Compound	Symmetry	Theory	Remark	Result
Li2CdGeS2Se2	C2	DFT-r2SCAN	-	cell volume per atom 22.8 Å3/atom
BaAgIBr2	C2/m	DFT-HSE06	doubtful: it includes the strain energy of another functional's geometry	ΔE_mix vs. C2/m BaAgI3 and C2/m BaAgBr3 13.77 meV/atom